DFT results

monoclinic HfO2 (space group P21/c), Ti on Hf's site next to a vacancy of O, charge +1, spin 1/2, on the O site with 3 Hf at a mean 2.08 Å, about C1 symmetry, nucleus: O with 2 Hf at 2.00 to 2.10 Å and 1 Ti at 2.11 Å, 2.11 Å from the atom with the most spin / r2SCAN on HSE06 geometries / ¹⁷O quadrupole coupling constant 1.84 MHz / Voronoi atomic spin population ρ 0.022 electrons
baddeleyite (ZrO<sub>2</sub>), La substitutional on Zr, charge +2, spin 3/2, about C1 symmetry, nucleus: O with 1 O at 2.10 Å and 4 Zr at 2.22 to 2.45 Å, 7.07 Å from the atom with the most spin / r2SCAN on HSE06 geometries (remark: a lower, rearranged state exists) / ¹⁷O quadrupole coupling constant -6.69 MHz / Voronoi atomic spin population ρ 0.430 electrons
α-quartz SiO<sub>2</sub>, complex formed by a Ge substitutional on Si and the O self-interstitial, charge -1, spin 1/2, about C1 symmetry, nucleus: O with 1 Si at 1.70 Å and 1 Ge at 1.91 Å, part of the defect and with the most spin / r2SCAN on HSE06 geometries / ¹⁷O quadrupole coupling constant -7.45 MHz / Voronoi atomic spin population ρ 0.533 electrons
rutile (TiO<sub>2</sub>), Ga substitutional on Ti, charge +1, spin 1, about Cs symmetry, nucleus: O with 3 Ti at 1.93 to 2.00 Å, 2.75 Å from the atom with the most spin, mean of 4 alike / r2SCAN on HSE06 geometries / ¹⁷O quadrupole coupling constant 1.20 MHz / Voronoi atomic spin population ρ 0.026 electrons
ZnO (zinc oxide), complex formed by an In substitutional on Zn and a Zn monovacancy, charge +1, spin 1, about Cs symmetry, nucleus: O with 4 Zn at 1.96 to 1.98 Å, 3.02 Å from the atom with the most spin, mean of 2 alike / r2SCAN on HSE06 geometries / ¹⁷O quadrupole coupling constant -0.67 MHz / Voronoi atomic spin population ρ 0.041 electrons
corundum (Al<sub>2</sub>O<sub>3</sub>), Fe in an interstitial position, charge -1, spin 1/2, about C1 symmetry, nucleus: O with 3 Al at 1.82 to 1.89 Å and 1 Fe at 1.86 Å, 1.86 Å from the atom with the most spin / r2SCAN on HSE06 geometries (remark: this charge is never the stable one) / ¹⁷O quadrupole coupling constant 2.54 MHz / Voronoi atomic spin population ρ -0.007 electrons
monoclinic Ga<sub>2</sub>O<sub>3</sub>, As substitutional on O, charge +2, spin 1/2, on the O site with 3 Ga at a mean 1.91 Å, about C1 symmetry, nucleus: O with 3 Ga at 1.84 to 1.98 Å, 2.96 Å from the atom with the most spin / r2SCAN on HSE06 geometries (remark: this charge is never the stable one) / ¹⁷O quadrupole coupling constant 5.43 MHz / Voronoi atomic spin population ρ 0.068 electrons
MgO (magnesium oxide), Mg monovacancy, charge +1, spin 3/2, about C2v symmetry, nucleus: O with 6 Mg at 2.07 to 2.15 Å, 2.95 Å from the atom with the most spin, mean of 4 alike / r2SCAN on HSE06 geometries (remark: HSE06, which gave the structure, may spread the hole too far) / ¹⁷O quadrupole coupling constant -0.71 MHz / Voronoi atomic spin population ρ 0.035 electrons